Crystal, Symmetry, System, Method, Remark, Result
"F/Si(100)-p(2×2) (bare surface, buckled dimers)", -, 0.85/nm² coverage, r²SCAN+rVV10, this method missed its lab check, "adsorption energy, defined as E(adsorbate/surface) − E(surface) − E(free adsorbate) -5.67 eV; E_ads (vs. ½ F2) -4.80 eV"
Mo(NH)(CO)2 adsorbed on Mo/N-terminated β-Mo2N(001), -, -, rev-vdW-DF2, -, sum of net atomic Bader charges over the adsorbate -1.36 e; change in work function due to adsorption of one adsorbate per 1.08 nm² 0.22 eV; highest-frequency harmonic mode of the adsorbate 3346 cm^-1
gas-phase DI process e⁻ + As(NH2)3 → 2e⁻ + As(NH2)2⁺ + NH2, -, -, ωB97M-V//ωB97X-D3(BJ), not checked against measurements, 0 K thermochemical threshold energy 9.31 eV
isolated neutral Cl–Te diatomic system, -, "head-on impact, CM-frame energies, lowest electronic state obtained", scalar-relativistic LDA, not checked against measurements, minimum interatomic separation R_min in a collision at 1000 eV 0.588 Å; minimum interatomic separation R_min in a collision at 3000 eV 0.3956 Å
free-standing (11-20) film of 4 cation layers cut from hexagonal (P-3m1) La2O3, -, "bare slab, Miller indices for a 3.9 × 3.9 × 6.1 Å cell", HSE06 on r²SCAN+rVV10 geometries, not checked against measurements; the k-mesh can miss a band edge, two-surface average ionization energy (IE) 4.71 eV; electron affinity χ (two-surface average) 0.91 eV; computed E_gap (counting any surface states) 3.81 eV
transition state in the aqueous cleavage of the Si-Si bond of SiH(SiH3)2-SiH3 (a cluster model of silicon) by water (helped by HF), -, "3 further explicit waters, etchant at 1 mol/L, direct path with no adduct; at this point: Si-O forms, Si-Si breaks and 5 H transfers", ωB97M-V/SMD//B3LYP-D4, -, Wiberg bond index of the Si–Si bond to the leaving group 0.17; net atomic charge of the silicon centre from intrinsic atomic orbitals 0.60 e; charge of the departing Si atom in the intrinsic atomic orbital basis -0.20 e; Wiberg bond index of the forming Si–O bond 0.62
β-Ga2O3, -, "Be at the Ga position, 4i Wyckoff site, 4 O neighbours, mean distance 1.85 Å", hybrid DFT (HSE06), not checked against measurements, "ZPL energy for electron capture by the 0 charge state 2.99 eV; relaxation energy for electron capture in charge state 0 1.55 eV; ⟨ħω⟩ (e⁻ capture, initial q = 0) 58 meV; lower-bound estimate of the Huang–Rhys parameter S for electron trapping in charge state 0 26.6; classical energy barrier to non-radiative electron capture by the defect in charge state 0 0.34 eV; free-to-bound emission peak (radiative electron capture, initial q = 0) 1.44 eV"
the reaction Mo(N(CH3)2)4* → Mo(CH3NCH2)(N(CH3)2)3* + H* on Mo(110) precovered with 9.1 NH per nm², -, 1.75 nm² cell, harmonic transition-state theory on RPBE//rev-vdW-DF2, "the layer rearranges into a higher form than its reference, and a lower one may exist; may be too fast, as any rise to the separated fragments isn't counted", log10 of the unblocked reaction probability per gas-surface encounter at 300 °C (no blocking by the layer) -40.9
a-InGaZnO4 cooled at a rate of 270 × 10¹² K/s, -, "O atom (bonded to 1 In and 2 Ga; 3.47 Å from the defect) at interstitial H (charge -1; as H on metal; nearest metals In at 1.8 Å, Zn at 2.0 Å, Zn at 2.5 Å, Ga at 3.2 Å and Zn at 3.2 Å)", HSE06 on r²SCAN geometries, "such values missed their lab check; a learned potential made the glass; usually not the lowest form at this charge; includes a lasting rearrangement of the glass; the sign means little, as η is near 1", ¹⁷O NMR quadrupolar coupling parameter C_Q -4.53 MHz
"the aqueous conversion of [In(C4H4O6)(OH)(H2O)2] (distorted octahedral, singlet, ligand bound by 1 alcohol OH and 2 carboxyl O, protonated at alcohol O and coordinated alcohol O) to [In(C4H4O6)(OH)(H2O)3] (octahedral, singlet, ligand bound by 1 alcohol OH and 1 carboxyl O, protonated at alcohol O and coordinated alcohol O)", -, "balanced by liquid water; ligand, in any protonation state: L-tartrate", ωB97M-V/SMD//B3LYP-D4 with no outer waters, not checked against measurements, change in standard Gibbs free energy at 25 °C 14.4 kJ/mol
amorphous ZrO2, -, "one Kr atom, at one cell's lowest site, centred 2.08 Å from the nearest atom of the undisturbed glass, closest contact Kr to O 2.70 Å, at rest", r²SCAN+rVV10, a learned potential made the glass, "ω_harm of the guest (highest mode, fixed host) 180 cm^-1; 2nd largest harmonic wavenumber of the guest species with the host immobilized 130 cm^-1; 3rd highest harmonic frequency of the guest (host atoms fixed) 120 cm^-1"
a free-standing (001) film of 6 cation layers cut from tetragonal (P42/nmc) Hf0.5Zr0.5O2, -, "indexed on a 3.6 × 3.6 × 5.2 Å cell, Hf and Zr in alternate planes, at -1.5% biaxial strain, bare", one-shot HSE06 on r²SCAN+rVV10 orbitals and geometries, not checked against measurements; the k-mesh can miss a band edge, bulk-referenced electron affinity (average of the two surfaces) 2.81 eV
"amorphous multicomponent oxide with In, Ga and Zn cations in a mole ratio of 2:1:1", -, "O atom (bonded to 3 In and 1 Zn; 3.80 Å from the defect) at interstitial H (charge -1; as H on metal; nearest metals Zn at 1.7 Å, In at 2.0 Å, Ga at 2.7 Å, In at 3.2 Å and In at 3.3 Å)", DFT (r2SCAN), "not checked against measurements; a learned potential made the glass; usually not the lowest form at this charge; without the cell's charged background, about 0.2 eV higher per unit of positive charge; with the core hole its sign may differ", "O 1s binding energy shift without final-state effects, relative to the O average in the defect-free film 0.02 eV; initial-state contribution to the O 1s binding energy shift, referenced to the same atom with no defect present 0.02 eV"
cubic HfSn, P213, r2SCAN lattice parameters and atomic positions, r²SCAN + Boltzmann transport with a constant mean free path, this method missed its lab check; the lattice has imaginary phonons at 295 K in one or more functionals, Hall carrier density at 295 K from the absolute value of the average Hall coefficient 3.20 ×10²² cm⁻³; μH(295 K) per nm of mean free path 1.25 cm2/V·s
I/NiAl(110) with 1.1 I atoms nm⁻² adsorbed on the originally clean surface, -, "reaction I(g) → I(surface), 0.92 nm² surface cell", rev-vdW-DF2//r²SCAN+rVV10, r2SCAN+rVV10 missed its lab check, "avg. reaction energy, zero to current coverage -2.69 eV"
an O vacancy with added H and OH near the interface of amorphous SiO2 on amorphous InGaZnO4 (model 2), -, 5.7 Å into the amorphous SiO2 from interface 1, hybrid DFT (HSE06), one site in one model, total spin magnetisation in charge state 0 0.00 Bohr magnetons
gas-phase ion-pair formation e⁻ + dmp → (CH3)2NCH2CH2CH⁺ (rearranged) + H⁻ + e⁻, -, parent molecule: 3-dimethylaminopropyl radical, B2GP-PLYP-D3(BJ)//ωB97X-D3(BJ), not checked against measurements, 0 K thermochemical threshold energy 8.49 eV
Ru segregant at the Ti-terminated Ir(111)/TiN(111) coincidence interface, -, "solute occupying the most open Ir site, one per 1.02 nm², surface cells matched 16:13, rotated by 13.9°, TiN strained 0.8% and 0.8%", DFT (r2SCAN), "not checked against measurements; an idealized interface, with no sites tried inside the TiN", segregation energy relative to a substitutional site in bulk Ir (negative = favorable segregation) 0.43 eV
gas-phase ion-pair formation e⁻ + W(NtBu)2(NMe2) → W(NtBu)(NMe2)⁻ + NtBu⁺ (rearranged) + e⁻, -, -, PBE0-D3(BJ)//ωB97X-D3(BJ), not checked against measurements; a ground state's spin is unsure, 0 K thermochemical threshold energy 10.69 eV
alpha-quartz SiO2, P3221, "Re on Si's site, net spin 4 μB at charge -1 and 3 μB at charge -2, in a metastable form at charge -1", DFT (r2SCAN), -, mass-weighted structural difference ΔQ = (Σ mi ΔR_i²)^½ between charge states -1 and -2 10.81 amu^½ Å; maximum displacement of any atom between the q = -1 and q = -2 geometries 1.46 Å
Si(001)/SiO2 system, -, "Si dangling bond (backed by three Si, a model of the Pb1 centre) with added CH3 near the interface, 0.7 Å on the silicon side of interface no. 2", DFT (r2SCAN), one site in one model; shallow levels aren't counted; a lower structure may be missing, equilibrium charge state for any Fermi level position in the Si gap 0.00 e
CoSi, P213, O trapped at a vacancy of Si, RPBE on rescaled r²SCAN geometries, not checked against measurements, common logarithm of the vacancy content per matrix atom that puts half of the O in O–vacancy complexes at 100 °C -26.5; common logarithm of the vacancy content per matrix atom that puts half of the O in O–vacancy complexes at 400 °C -14.9; common logarithm of the vacancy content per matrix atom that puts half of the O in O–vacancy complexes at 800 °C -9.6
"vacancy-compensated Al-doped Pca2₁ HfO2 (Al on 6.25% of cation sites, vacancies on 1.56% of O sites) with the dopants filling adjacent cation planes normal to b in turn", -, "σ = 0, Hf30Al2O63 supercell", DFT (PBEsol), not checked against measurements, "isotropic aggregate bulk modulus, (KV + KR)/2 195 GPa; shear modulus (Voigt–Reuss–Hill average) 98 GPa"
gaseous ZnCl2 in the saturated vapor over solid ZnCl2, -, "framework structure, space group Pna21, 4 formula units per primitive cell", r²SCAN-D4//rev-vdW-DF2, the same calculation in rev-vdW-DF2 missed its lab check on differences between like compounds; melting and decomposition are ignored, mole fraction at T(P_vap = 1 Torr) 0.98
B4C, Cm, "S on C's site, on the 2a site with 6 B neighbours at a mean 1.74 Å, in the growth that favours it most, with chemical potentials relative to the elements of -1.24 eV for S and 0 eV for C", r²SCAN with HSE06 band edges, not checked against measurements, defect formation energy of the +2 charge state for EF at the valence band edge 1.56 eV; defect formation energy of the +1 charge state for EF at the valence band edge 3.72 eV; defect formation energy of the 0 charge state for EF at the valence band edge 5.31 eV; defect formation energy of the -1 charge state for EF at the valence band edge 8.36 eV; defect formation energy of the -2 charge state for EF at the valence band edge 11.69 eV; defect formation energy with EF halfway between the VBM and CBM 5.31 eV
reaction of adsorbed Al(CH3)3F with adsorbed TiF3 to give adsorbed Al(CH3)2F and adsorbed Ti(CH3)F3 on Al-terminated γ-TiAl(110), -, -, harmonic transition-state theory on RPBE//rev-vdW-DF2, -, log10 of the reverse reaction rate per site in s⁻¹ at unit coverages and 300 °C 1.4
RuHF4* dissociation to RuF4* + H* at the (0001) surface of ruthenium, -, -, harmonic transition-state theory on r²SCAN+rVV10//rev-vdW-DF2, the same calculation in rev-vdW-DF2 missed its lab check on barriers; further bonds break past the saddle, decadic logarithm of the forward rate coefficient in s⁻¹ at 200 °C 11.8; decadic logarithm of the forward rate coefficient in s⁻¹ at 300 °C 12.1; decadic logarithm of the forward rate coefficient in s⁻¹ at 400 °C 12.3; log10 of the reverse reaction rate per site in s⁻¹ at unit coverages and 300 °C 7.6
"one Zn atom on unsupported monolayer h-BN with a hole formed by removing one N and its three neighbours, its 6 rim atoms each bonded to one H", -, -, rev-vdW-DF2 on r²SCAN+rVV10 geometries, not checked against measurements, penetration barrier through the sheet from the landing site 1.67 eV
WSi2, I4/mmm, "C11b structure, under a constant hydrostatic pressure of 4 GPa, in tension along [100], other stresses relaxed, stress and strain counted from the hydrostatic state", DFT (r2SCAN), past the first instability in r2SCAN, [010] lateral strain at a longitudinal tensile strain of 15% -3.8 %; [010] lateral strain at a longitudinal tensile strain of 16.2% -4.5 %; [010] lateral strain at a longitudinal tensile strain of 17.5% -5.8 %
"amorphous Si2N2O with 1.7 NH2, 3.4 OH and 3.4 NH per nm²", -, "etch step (*NH)2(*O)SiF + HF(g) + NH3(g) → (*NH)(*O)SiF2 + *NH2 + NH3(g) (HF breaking the Si-N back bond, with NH3 as the proton's relay), at the Si that starts bonded to F at 1.59, O at 1.64, N at 1.69 and N at 1.71 Å, whose 1.71 Å bond breaks, 1.18 nm² cell", RPBE//r²SCAN+rVV10, "not checked against measurements; one patch of a glass that a learned potential made; one site of one small amorphous model; the surface is metastable, as it has a lower form", total adsorption energy of the two co-adsorbed reactants (negative for exothermic adsorption) -0.72 eV
"(Sr, Mo)-codoped t-ZrO2 (P42/nmc) with dopants on 3.12% and 3.12% of cation sites, respectively", -, "cell and ions relaxed to zero stress, single Zr30SrMoO64 SQS cell", r²SCAN+rVV10, not checked against measurements, shortest pseudocubic lattice parameter 5.097 Å; middle pseudocubic lattice parameter 5.109 Å; largest pseudocubic lattice parameter 5.216 Å
"wurtzite GaN with Sc on 41.7% of the cation sites, with the dopants filling whole columns along c", -, "stress-free, Ga28Sc20N48 cell", DFT (r2SCAN), -, lattice constant a 3.340 Å; c-axis lattice constant 5.184 Å